Computed values

[r2SCAN meta-GGA] rhombohedral Ni₂GaSi₃ in R-3m: cell volume per atom = 13 Å³ per atom